Simulation summary

Compound  Symmetry  System  Method  Remark  Relaxed ΔW_sep per Nb atom (bulk-to-surface E_seg, negative if embrittling) [eV]  Change in relaxed work of separation ΔW_sep/W_sep,0 relative to the pure crystal [%]
Ir  Fm-3m  cleavage through a sheet of Nb on Ir sites in the (111) plane, 3.91 Nb per nm² or 1 per 4 primitive cells of the plane, neutral cell, cut between atomic planes 2.22 Å apart  PBEsol on rescaled r²SCAN geometries  the same calculation in r2SCAN missed its lab check  0.22  2.6